DFT results

Crystal  Symmetry  System  Theory  Remark  Result
monoclinic HfO2  No. 14  ruthenium substitutional on hafnium (Ru_Hf), most stable geometry for each charge state  DD-r2SCAN  the supercell may bias an open shell's anisotropy; not checked against measurements  slope of the defect formation energy versus biaxial strain in the (001) plane (tensile positive) for charge state 0 107 meV/%; strain derivative of the defect formation energy under uniaxial tension along [100], charge state 0 11 meV/%
sapphire (Al2O3)  -  nitrogen–nitrogen complex (N_O–N_O), most stable geometry for each charge state  DFT (r2SCAN)  the supercell may bias an open shell's anisotropy; not checked against measurements  strain derivative of the defect formation energy, dE_f/dε, for biaxial tension in the (001) plane, q = +2, EF at the VBM -94 meV/%; lowest slope of formation energy vs. tensile strain among defect orientations, uniaxial stress along [100], charge +2, Fermi level at the valence band maximum -62 meV/%; formation energy change per unit tensile strain under [100] uniaxial stress, highest value over orientations, q = +2, EF at the valence band maximum -16 meV/%
ZnGaInO4  No. 10  fluorine–nitrogen complex (F_O–N_O), cation-ordered supercell, global-minimum configuration found per charge state  DFT (r2SCAN)  the pair may not be bound; the supercell may bias an open shell's anisotropy; not checked against measurements  strain derivative of the defect formation energy, dE_f/dε, for biaxial tension in the (001) plane, q = +3, EF at the VBM 85 meV/%; first derivative of the defect formation energy with respect to tensile strain, [100] uniaxial stress, q = +3, Fermi level pinned at the top of the valence band -1 meV/%
β-Ga2O3  C2/m  Sn on Ga's site next to a vacancy of Ga, in its lowest form at each charge  DFT (r2SCAN)  the supercell may bias an open shell's anisotropy; not checked against measurements  slope of the defect formation energy versus biaxial strain in the (001) plane (tensile positive) for charge state 0 26 meV/%; strain derivative of the defect formation energy under uniaxial tension along [100], charge state 0 -38 meV/%
ordered Hf0.5Zr0.5O2  No. 7  nitrogen–vacancy complex (N_O–V_O), ordered alloy, lowest-energy configuration for each charge state  DD-r2SCAN  the supercell may bias an open shell's anisotropy; not checked against measurements  slope of the defect formation energy versus biaxial strain in the (001) plane (tensile positive) for charge state 0 37 meV/%; strain derivative of the defect formation energy under uniaxial tension along [100], charge state 0 17 meV/%
rutile SnO2  P42/mnm  N on O's site, in its lowest form at each charge  DFT (r2SCAN)  the supercell may bias an open shell's anisotropy; not checked against measurements  slope of the defect formation energy versus biaxial strain in the (001) plane (tensile positive) for charge state 0 -47 meV/%; strain derivative of the defect formation energy under uniaxial tension along [100], charge state 0 -9 meV/%
ZnO  -  lithium substitutional on zinc (Li_Zn), most stable geometry for each charge state  hybrid DFT (HSE06)  unreliable, as a carrier is only weakly bound; not checked against measurements  slope of the defect formation energy versus biaxial strain in the (001) plane (tensile positive) for charge state 0 47 meV/%; lowest slope of formation energy vs. tensile strain among defect orientations, uniaxial stress along [100], charge 0 -4 meV/%; maximum ∂E_form/∂ε over orientations, uniaxial tension along [100] with lateral relaxation, charge state 0 22 meV/%
α-quartz SiO2  -  arsenic substitutional on oxygen (As_O), most stable geometry for each charge state  DD-r2SCAN  the supercell may bias an open shell's anisotropy; not checked against measurements  slope of the defect formation energy versus biaxial strain in the (001) plane (tensile positive) for charge state 0 -143 meV/%; lowest slope of formation energy vs. tensile strain among defect orientations, uniaxial stress along [100], charge 0 -108 meV/%; maximum ∂E_form/∂ε over orientations, uniaxial tension along [100] with lateral relaxation, charge state 0 -36 meV/%